Computed values

Task: estimate the PBEsol result for calcium tungsten oxide (CaWO4) [I4_1/a, #88] (at 6 GPa).
Answer: lowest optical phonon at the zone centre (negative if imaginary) 72.69 cm⁻¹

Q: What does PET-OMAD-S+D3(BJ) (machine-learned potential) give for Sr2ZnSbBi [Pmmn, #59] (remark: without LO-TO splitting)?
A: The highest zone-center phonon is 213 cm⁻¹.

Q: What does r2SCAN give for KO2Cl [Cmcm, #63]?
A: The formation energy is -0.77 eV per atom.

Q: What does HISS give for Ca3SeSiC2 [Cmmm, #65]?
A: The volume is 25.2 Å³ per atom.

Task: estimate the GFN1-xTB (tight binding) result for W2MoS3Se3 [Cm, #8] (remark: doubtful: it relaxed to a cell whose proportions differ from the given one's by over 8%).
Answer: hole mass (harmonic mean over directions) 0.761 m_e

Q: What does vdW-DF3-opt1 give for intermetallic YScCdAg [F-43m, #216]?
A: The volume is 22.2 Å³ per atom.

Q: What does BLYP give for Ir4P4Te3S [R3] (-1.5% biaxial strain in the (0001) plane)?
A: The volume is 18.9 Å³ per atom.

Task: estimate the r2SCAN result for CaGeIn4O8 [R3m].
Answer: volume 13.9 Å³ per atom

Task: estimate the r2SCAN result for AgGaGeSe4 [I-4, #82].
Answer: electron effective mass 0.18 electron masses

Q: What does r2SCAN give for ordered W0.75Mo0.25Si2 [P4/mmm, #123]?
A: The density of states within about 0.4 eV of the Fermi level is 0.088 states/eV per atom.

Task: estimate the HSE06 result for calcium hafnium oxide (CaHfO3) [R-3, #148].
Answer: volume 13.5 Å³ per atom

Task: estimate the PBEsol result for intermetallic Mn2Co3Ga [Cmmm, #65].
Answer: magnetic moment 1.35 μB per atom

Q: What does SOGGA give for FeRh4 [I4/m] (remark: not the ground state)?
A: The formation energy is -0.01 eV per atom.

Task: estimate the optB88-vdW result for the hafnium yttrium boride HfYB4 [Pmmm, #47].
Answer: density of states within about 0.2 eV of the Fermi level 0.205 states/eV per atom

Q: What does HSE06+D3 give for tellurium (Te) [P3_221, #154]?
A: The calculated smallest direct gap is 1.397 eV.
Measurements on Te (hexagonal, P3121) find a band gap of 0.33 eV.

Q: What does r2SCAN+D3(BJ)-ATM give for MgZnAl4O8 [R3m]?
A: The volume is 9.3 Å³ per atom.